Computed values

[r²SCAN+rVV10] Co2Al2S5 [No. 156]: mean atomic volume = 18.5 Å³ per atom